Task: estimate the PBE result for Zn2CdGa2GeO8 in Cm (-1.5% axial strain in the [010] direction).
Answer: cell volume per atom 11.6 Å^3/atom

Task: estimate the PBE+D3(BJ) result for InAlS3 in Cm.
Answer: static dielectric constant ε_0 20.4